Compound	System	Method	Remark	ΔE‡ from the separately adsorbed reactants [eV]
the reaction N2H4* + Br* → NH2NH* + HBr* on Mo(110) precovered with 5.3 Br per nm²	1.12 nm² cell	r²SCAN+rVV10//rev-vdW-DF2	the same calculation in rev-vdW-DF2 missed its lab check on clean surfaces' barriers; the layer rearranges into a higher form than its reference, and a lower one may exist; a lower minimum lies just before the saddle	1.89
the reaction Ru(chd)(CO)3* + O* → Ru(cyclo[CH2CHCHCHCHCH])(CO)3* + OH* on Ru(10-15)	chd: 1,3-cyclohexadiene	RPBE//rev-vdW-DF2	the barrier may be far too high, as the path may not begin at the reactant's lowest pose	1.45
formation of Hacac* and Rh(acac)* from Rh(acac)2* and H* on Rh(211)	Hacac: acetylacetone (enol), acac: acetylacetonate	rev-vdW-DF2	this method missed its lab check; only an estimate, as no saddle converged	1.63